Computed values

Formula, Case, Method, Shortest N–C bond length [Å], d_max(N–C) [Å], Bond length d(N-Si) [Å], Length of the N-Hf bond to the substrate [Å], Height relative to the topmost heavy atom of the surface before adsorption [Å]
clean (-111)-oriented monoclinic HfO2 surface, "N atom (bonded to 2 C and Si, and to Hf of the surface; one of 2 alike) of intact adsorbed SiH(NMe2)3, coverage 0.76 per nm²", r2SCAN+rVV10, 1.48, 1.49, 1.91, 2.42, 1.3